Simulation summary

Within GGA-PBEsol, Mg2HgSnSe4 in Pmm2 is found to have a Debye temperature derived from elastic moduli of 253.4 K. Within HISS, Hf4ZrN4 in I4/m is found to have a calculated band gap of 0.0 eV.